When monoclinic Zn₂AuSr₆ (space group C2/m) is calculated with r2SCAN, the volume is 37.8 A^3/atom.
We ran r2SCAN on cubic InPd₆Ba₁₂ (space group Im3̄) and found that its volume is 39.9 A^3/atom.
When monoclinic ordered YTe₀.₂S₀.₈ (space group C2/m) is calculated with r2SCAN, the volume is 22.7 A^3/atom.
We ran r2SCAN on RuRh2Pt (space group R-3m) and found that its volume is 14.1 A^3/atom.
We ran r2SCAN on Ti3Ni4Ge2Si2 (space group Immm) and found that its volume is 13.2 A^3/atom.
We ran r2SCAN on orthorhombic Eu₃SbO₇ (space group Cmcm) and found that its volume is 13.9 A^3/atom.
When orthorhombic GaPdPt₂ (space group Fmmm) is calculated with r2SCAN, the volume is 14.9 A^3/atom.
We ran r2SCAN on triclinic Au₂Sr₈P (space group P1̄) and found that its volume is 43.1 A^3/atom.